Simulation summary

## Cs2NaCrF6(110) [Fm-3m], 6.1 Å film
DFT-HSE06 results
mean distance to the nearest neighbour: 2.129 Å
distance between the film's outermost nuclei: 5.352 Å
shortest distance between two atoms: 1.867 Å

## Ba2In6Sn [P-3m1], (10-10) surface, 11.7 Å film
DFT-r2SCAN results
mean distance to the nearest neighbour: 3.139 Å
distance between the film's outermost nuclei: 10.25 Å
shortest distance between two atoms: 2.969 Å

## Sc3GeS2(11-20) [P-3m1], 5.6 Å film
DFT-r2SCAN results
mean distance to the nearest neighbour: 2.586 Å
distance between the film's outermost nuclei: 4.360 Å
shortest distance between two atoms: 2.494 Å

## CaMgAuIn(010) [Cmc2_1], 10.4 Å film
DFT-r2SCAN results
mean distance to the nearest neighbour: 2.830 Å
distance between the film's outermost nuclei: 8.979 Å
shortest distance between two atoms: 2.700 Å

## Zr4TaC4(100) [I4/m], 7.3 Å film
DFT-r2SCAN results
mean distance to the nearest neighbour: 2.162 Å
distance between the film's outermost nuclei: 6.516 Å
shortest distance between two atoms: 2.029 Å

## Y2Pt6P(0001) [R-3m], 11.3 Å film
DFT-r2SCAN results
mean distance to the nearest neighbour: 2.480 Å
distance between the film's outermost nuclei: 8.976 Å
shortest distance between two atoms: 2.346 Å

## beta-BiF3(100), 9.8 Å film
DFT-HSE06 results
mean distance to the nearest neighbour: 2.137 Å
distance between the film's outermost nuclei: 9.050 Å
shortest distance between two atoms: 2.041 Å

## AgAuCuSn, slab cut parallel to the (010) plane, about 9 Å thick (on the ordered crystal's own axes), with Ni for the outermost Ag
DFT-PBEsol results
mean distance to the nearest neighbour: 2.606 Å
height between the outermost atoms: 7.040 Å
distance from a replaced site to the nearest atom of the rest of the film: 2.498 Å

## Y3Ge2(100) [P4/mbm], 7.5 Å film
DFT-r2SCAN results
mean distance to the nearest neighbour: 2.748 Å
distance between the film's outermost nuclei: 6.074 Å
shortest distance between two atoms: 2.548 Å

## La2Ni2AsP [P-6m2], (11-20) surface, 4.1 Å film
DFT-r2SCAN results
mean distance to the nearest neighbour: 2.426 Å
distance between the film's outermost nuclei: 2.509 Å
shortest distance between two atoms: 2.193 Å

## Li2SrGeS4 [I-42m], (100) surface, 16.3 Å film
DFT-PBEsol results
mean distance to the nearest neighbour: 2.367 Å
distance between the film's outermost nuclei: 15.82 Å
shortest distance between two atoms: 2.190 Å

## Sc4InGaN2 [P-6m2], (11-20) surface, 8.0 Å film
DFT-r2SCAN results
mean distance to the nearest neighbour: 2.309 Å
distance between the film's outermost nuclei: 6.454 Å
shortest distance between two atoms: 2.051 Å